- ZrHfSr<sub>2</sub>S<sub>2</sub>O<sub>4</sub> (I4/m): MACE-MPA-0 (machine-learned potential) energy of formation -2.81 eV/atom
- CdLuGe (P6<sub>3</sub>mc): r²SCAN energy of formation -0.39 eV/atom
- Ti<sub>4</sub>HfC<sub>2</sub>N<sub>3</sub> (R3m): vdW-DF2 (remark: doubtful: it includes the strain energy of another functional's geometry) energy of formation -1.50 eV/atom
- Al<sub>2</sub>GaB<sub>3</sub>Sb<sub>6</sub> (P3m1): r²SCAN energy of formation 0.23 eV/atom
- PbSc4Te7 (P-3m1): rev-vdW-DF2 energy of formation -1.07 eV/atom
- Zn<sub>2</sub>MgCd<sub>3</sub>O<sub>6</sub> (P31m): MACE-MPA-0 (machine-learned potential) energy of formation -1.52 eV/atom
- V<sub>2</sub>Bi<sub>2</sub>PbO<sub>9</sub> (Cmc2<sub>1</sub>): PBE+U energy of formation -2.00 eV/atom
- TiLaO<sub>2</sub>S (P4/mmm): GGA-PBE energy of formation -2.50 eV/atom
- Ni<sub>4</sub>FeS<sub>8</sub> (R-3m): r²SCAN (remark: doubtful: it includes the strain energy of another functional's geometry) energy of formation -0.36 eV/atom
- PtNbS<sub>2</sub>Se<sub>2</sub> (C2/m): r2SCAN+rVV10 (remark: doubtful: it includes the strain energy of another functional's geometry) energy of formation -0.62 eV/atom
- orthorhombic PrCoAl4 (Pmma): GGA-PBE energy of formation -0.51 eV/atom
- AlGa<sub>6</sub>P<sub>3</sub>As<sub>4</sub> (R3m): GGA-PBEsol energy of formation -0.36 eV/atom